Calculated properties

formula & system & theory & remark & result \\
\hline
aqueous Si(OSiH3)(NH2)2-NHSiH3 + H3PO4 + H3O⁺ reaction (Si–N cleavage, silicon oxynitride cluster model) & associative reaction path, 1 M etchant as a preformed complex, 3 added explicit waters & r²SCAN-D4/SMD//B3LYP-D4 & this method missed its lab check & Gibbs free energy change for forming the third intermediate (adduct) from the isolated reactants at 25 °C -64.7 kJ/mol; G_rel of the 4th TS (Si–O bond-breaking step, 25 °C, separated reactants as reference) -39.1 kJ/mol; Gibbs free energy of the fourth intermediate (adduct) relative to the separated reactants at 25 °C -68.8 kJ/mol; relative Gibbs energy of TS5 (H transfer, 25 °C, separated reactants = 0) -71.4 kJ/mol; Gibbs free energy at 25 °C of adduct intermediate Int5 referenced to the infinitely separated reactants -67.2 kJ/mol; Gibbs energy of the sixth transition state relative to the separated reactants (Si-O forms, 25 °C) -38.4 kJ/mol \\
the aqueous cleavage of the Si-N bond of Si(NH2)(OH)2-NH2 (a cluster model of silicon nitride) by HF with H3PO4 & 3 further explicit waters, etchant at 1 mol/L, its parts already together, associative path & ωB97M-V/C-PCM//B3LYP-D4 & this method missed its lab check & Gibbs free energy change for forming the third intermediate (adduct) from the isolated reactants at 25 °C -73.2 kJ/mol; G_rel of the 4th TS (Si–N bond-breaking step, 25 °C, separated reactants as reference) -35.7 kJ/mol; ΔG of the product complex vs. separated reactants (25 °C) -105.5 kJ/mol \\
aqueous Hf(OH)2F-OHf(OH)3 + H2O2 reaction (Hf–O cleaved, etchant O–O bond preserved, HfO2 cluster model) & 3 additional explicit H₂O, etchant at 1 mol L⁻¹, path starting with binding of the new group at the metal center & ωB97M-V/SMD//B3LYP-D4 & this method missed its lab check; includes the metal's uptake of water; the metal may hold too few waters; forms with a further bridge, which can be much lower, were left out & Gibbs free energy of the third intermediate (bond intact, new non-water ligand on the metal) relative to the separated reactants at 25 °C -133.9 kJ/mol; G_rel of the 4th TS (Hf–O bond-breaking step, 25 °C, separated reactants as reference) -70.6 kJ/mol; ΔG of the product complex vs. separated reactants (25 °C) -93.1 kJ/mol \\
aqueous cleavage of the Si-P bond of SiF3-PH2 (a cluster model of phosphorus-doped silicon) by HF & explicit solvation by 3 further H2O, 1 mol dm⁻³ etchant, by an associative mechanism & r²SCAN-D4/SMD//B3LYP-D4 & this method missed its lab check & Gibbs free energy change for forming the third intermediate (adduct) from the isolated reactants at 25 °C -68.7 kJ/mol; Gibbs free energy of TS4 (Si–P cleavage and H transfer) relative to the separated reactants at 25 °C -53.4 kJ/mol; ΔG of the product complex vs. separated reactants (25 °C) -84.7 kJ/mol \\
hydrolysis of the Si–N bond in the silicon nitride cluster model Si(NH2)2(OH)-NHSiH3 by water in aqueous solution & +4 explicit H2O, pure H2O, associative & r²SCAN-D4/SMD//B3LYP-D4 & this method missed its lab check & Gibbs free energy change for forming the third intermediate (adduct) from the isolated reactants at 25 °C 14.8 kJ/mol; Gibbs free energy of the fourth intermediate (adduct) relative to the separated reactants at 25 °C 5.0 kJ/mol; relative Gibbs energy of transition state 5 (Si–N scission, 25 °C, separated reactants = 0) 12.1 kJ/mol; ΔG of the product complex vs. separated reactants (25 °C) -56.1 kJ/mol \\
aqueous cleavage of the Si-N bond of SiCl(OH)2-NHSiH3 (a cluster model of nitride with leftover Cl) by HO2⁻ (keeping its O-O bond) & explicit solvation by 3 further H2O, 1 mol dm⁻³ etchant, by an associative mechanism & ωB97M-V/SMD//B3LYP-D4 & this method missed its lab check & Gibbs free energy change for forming the third intermediate (adduct) from the isolated reactants at 25 °C 7.1 kJ/mol; G_rel of the 4th TS (Si–N bond-breaking step, 25 °C, separated reactants as reference) 10.1 kJ/mol; ΔG of the product complex vs. separated reactants (25 °C) -31.2 kJ/mol \\
water attack facilitated by H3PO4(aq) on the SiN_x model cluster SiF3-NHSi(OH)3 with rupture of the Si–N bond & explicit solvation by 3 further H2O, 1 mol dm⁻³ etchant, by an associative mechanism & r²SCAN-D4/SMD//B3LYP-D4 & this method missed its lab check & Gibbs free energy change for forming the third intermediate (adduct) from the isolated reactants at 25 °C -41.1 kJ/mol; Gibbs free energy of the fourth intermediate (adduct) relative to the separated reactants at 25 °C -32.7 kJ/mol; Gibbs free energy at 25 °C of adduct intermediate Int5 referenced to the infinitely separated reactants 8.4 kJ/mol; ΔG(TS6, Si–O cleavage) vs. separated reactants at 25 °C 16.3 kJ/mol; Gibbs free energy of intermediate 6 (adduct) relative to the separated reactants at 25 °C -21.6 kJ/mol; Gibbs energy of the seventh transition state relative to the separated reactants, Si-N breaks, 25 °C -14.2 kJ/mol \\
cleavage of the Si–Si bond in the Si cluster model Si(SiH3)F2-SiH3 by aqueous F⁻ & explicit solvation by 6 further H2O, 1 mol dm⁻³ etchant, by an associative mechanism & r²SCAN-D4/SMD//B3LYP-D4 & this method missed its lab check & Gibbs free energy of intermediate 3 (bond cleaved, new group on the central atom) relative to the separated reactants at 25 °C 18.1 kJ/mol; ΔG_TS4 relative to the sum of the isolated reactants (transfer of 2 H, T = 25 °C) 10.1 kJ/mol; ΔG of the product complex vs. separated reactants (25 °C) -127.0 kJ/mol \\
Ti–O bond-breaking reaction in the etching of TiO2 by aqueous HF2⁻ with NH4⁺, modeled by the Ti(OH)3-OTi(OH)3 cluster & pathway with the new ligand coordinating to the metal first, 3 additional explicit waters, preformed etchant complex at 1 mol/L & ωB97M-V/C-PCM//B3LYP-D4 & this method missed its lab check; includes the metal's uptake of water; the metal may hold too few waters; forms with a further bridge, which can be much lower, were left out & Gibbs free energy of the third intermediate (bond intact, new non-water ligand on the metal) relative to the separated reactants at 25 °C -55.1 kJ/mol; G_rel of the 4th TS (Ti–O bond-breaking step, 25 °C, separated reactants as reference) -33.4 kJ/mol; ΔG of the product complex vs. separated reactants (25 °C) -37.0 kJ/mol \\
NH3-induced splitting of Si(OSiH3)3-OH (SiO2 model cluster) at its Si–O bond under aqueous conditions & explicit solvation by 3 further H2O, 1 mol dm⁻³ etchant, by an associative mechanism & ωB97M-V/C-PCM//B3LYP-D4 & this method missed its lab check; a structure keeps a stray imaginary mode & Gibbs free energy change for forming the third intermediate (adduct) from the isolated reactants at 25 °C 101.9 kJ/mol \\
the aqueous cleavage of the Zr-O bond of Zr(OH)3-OZr(OH)3 (a cluster model of ZrO2) by HF2⁻ & 1 further explicit water, etchant at 1 mol/L, a path on which the metal first binds the new group & PBE0-D3(BJ)/SMD//B3LYP-D4 & this method missed its lab check; includes the metal's uptake of water; the metal may hold too few waters; with so few waters the separated reactants lie too high, so the etchant seems too reactive; forms with a further bridge, which can be much lower, were left out & Gibbs free energy of the third intermediate (bond intact, new non-water ligand on the metal) relative to the separated reactants at 25 °C -94.4 kJ/mol; ΔG of the product complex vs. separated reactants (25 °C) -57.9 kJ/mol \\
H3PO4-induced splitting of SiF3-OSiH3 (SiO2 model cluster) at its Si–O bond under aqueous conditions & explicit solvation by 6 further H2O, 1 mol dm⁻³ etchant, by an associative mechanism & PBE0-D3(BJ)/SMD//B3LYP-D4 & this method missed its lab check & Gibbs free energy change for forming the third intermediate (adduct) from the isolated reactants at 25 °C 27.6 kJ/mol; G_rel of the 4th TS (Si–O bond-breaking step, 25 °C, separated reactants as reference) 48.0 kJ/mol; ΔG of the product complex vs. separated reactants (25 °C) 31.0 kJ/mol \\
OH⁻-driven aqueous cleavage of the Si-N bond in the Si-rich SiN_x model cluster Si(SiH3)2(NH2)-NHSiH3 & explicit solvation by 3 further H2O, 1 mol dm⁻³ etchant, by an associative mechanism & r²SCAN-D4/SMD//B3LYP-D4 & this method missed its lab check & Gibbs free energy change for forming the third intermediate (adduct) from the isolated reactants at 25 °C 11.4 kJ/mol; Gibbs free energy of the fourth intermediate (adduct) relative to the separated reactants at 25 °C 34.1 kJ/mol; Gibbs energy of the fifth transition state relative to the separated reactants (2 Si-N bonds break and H transfer, 25 °C) 35.3 kJ/mol; ΔG of the product complex vs. separated reactants (25 °C) -34.2 kJ/mol \\
cleavage by F⁻ in water of the Si–N bond of a corner SiF-NH unit in the silicon nitride cage cluster Si4(NH)6 with its remaining corners capped by H & explicit solvation by 3 further H2O, 1 mol dm⁻³ etchant, by an associative mechanism & PBE0-D3(BJ)/SMD//B3LYP-D4 & this method missed its lab check & Gibbs free energy change for forming the third intermediate (adduct) from the isolated reactants at 25 °C 37.3 kJ/mol \\
F⁻-assisted reaction Si(OSiH3)2F-OSiH3 + H2O (aq, Si-O cleavage, SiO2 cluster model) & explicit solvation by 3 further H2O, 1 mol dm⁻³ etchant, by an associative mechanism & LC-ωPBE-D3(BJ)/SMD//B3LYP-D4 & this method missed its lab check & Gibbs free energy change for forming the third intermediate (adduct) from the isolated reactants at 25 °C 54.4 kJ/mol \\